Computed values

* BaAc7Sb5Te2Se (R3m): r²SCAN+rVV10 modulus of rigidity (G) 29 GPa, E 74 GPa
* HfMo2In2C2 (P6_3/mmc): DFT-r2SCAN modulus of rigidity (G) 81 GPa, E 208 GPa
* Ag3Sn (Amm2): DFT-r2SCAN modulus of rigidity (G) 21 GPa, E 58 GPa; vs lab value: Ag3Sn (Pmmn): Young's modulus = 78.9 GPa (nanoindentation)
* beryllium silicon nitride (BeSiN2) (Pmc2_1): DFT-r2SCAN modulus of rigidity (G) 192 GPa, E 456 GPa
* W2NiPt3 (Pm): DFT-r2SCAN modulus of rigidity (G) 108 GPa, E 289 GPa
* Mg2Ir2Zn (I4/mmm): DFT-r2SCAN modulus of rigidity (G) 65 GPa, E 161 GPa
* Ta3NbAs4 (Pmm2): DFT-r2SCAN modulus of rigidity (G) 103 GPa, E 260 GPa
* TaTcC2 (Imm2): DFT-r2SCAN modulus of rigidity (G) 229 GPa, E 562 GPa
* Bi4RuNb11O36 (P-1): DFT-r2SCAN modulus of rigidity (G) 74 GPa, E 179 GPa
* Rb4P2S6 (P21/c): r²SCAN+rVV10 modulus of rigidity (G) 9 GPa, E 24 GPa
* RhMo2O6 (P4_2/mnm): DFT-r2SCAN modulus of rigidity (G) 108 GPa, E 286 GPa
* MnCo5Pt4 (C2/m): DFT-r2SCAN modulus of rigidity (G) 66 GPa, E 178 GPa
* Li3V4B10F2 (R-3m): DFT-PBEsol modulus of rigidity (G) 117 GPa, E 285 GPa
* LiNi5Sn3 (P6_3/mcm): DFT-r2SCAN modulus of rigidity (G) 41 GPa, E 111 GPa
* RuPdAs6 (Pn-3): r²SCAN+rVV10 modulus of rigidity (G) 78 GPa, E 193 GPa
* beta-magnesium arsenide (P-3m1): r²SCAN+rVV10 modulus of rigidity (G) 28 GPa, E 73 GPa
* Y2TeO6 (P42/mnm): DFT-r2SCAN modulus of rigidity (G) 74 GPa, E 194 GPa
* Be2GeSiP4 (I-4): DFT-r2SCAN modulus of rigidity (G) 73 GPa, E 175 GPa
* Ba5Sb4Te3 (P-3m1): DFT-PBEsol modulus of rigidity (G) 14 GPa, E 38 GPa
* Sc2Th5S8 (Immm): DFT-r2SCAN modulus of rigidity (G) 46 GPa, E 120 GPa
* AlSiSe (R-3m): r²SCAN+rVV10 modulus of rigidity (G) 24 GPa, E 60 GPa
* barium disilicate (BaSi2O5) (Pnma): DFT-r2SCAN modulus of rigidity (G) 36 GPa, E 90 GPa
* Ba4Sb2O (I4mm): DFT-r2SCAN modulus of rigidity (G) 21 GPa, E 52 GPa
* RuO4 (C2/c): r²SCAN+U modulus of rigidity (G) 7 GPa, E 17 GPa